Computed values

Compound & System & Method & Remark & log10 of the first-order pre-exponential factor for reaction of the adsorbed species in s⁻¹ at 250 °C & lg(k/s⁻¹) for the reaction starting from the adsorbed state, 250 °C \\
\hline
amorphous SiO2 with 4.1 OH per 100 Å² of surface & reaction O-H* + Ru(tmm)(CO)3 → O-Ru(CO)3(tmm·H)* (Ru(tmm)(CO)3 = tricarbonyl(trimethylenemethane)ruthenium) at a full inhibitor layer of butylphosphonic acid (bound by BuPO3H2 + OH* → PC4H10O3* + H2O; 3.4 per nm²), 1.45 nm² cell, gas at 10 Pa & transition-state theory on r2SCAN+rVV10 & not checked against measurements; a structure isn't fully relaxed; from a constrained structure, not a true saddle; one patch of a glass that a learned potential made; the slab has a lower form; with estimated vibrations & 11.9 & -21.8 \\
O-precovered Mo(110) (θ = 0.5 ML, threefold hollows, 2×1 structure) & reaction aniline → NHPh* + H* (by N-H scission, with the H going to the surface's O), 1.12 nm² cell, gas at 10 Pa & transition-state theory on r2SCAN+rVV10 & this method missed its lab check on sticking probabilities; with estimated vibrations & 12.7 & 6.0 \\